Calculated properties

Q: What does DFT-HSE06 give for Sc2GeO5 [C2/c]?
A: The calculated minimum direct band gap is 6.12 eV, the ρ is 4.03 g/cm^3 and the ΔE vs. competing phases is 49 meV per atom.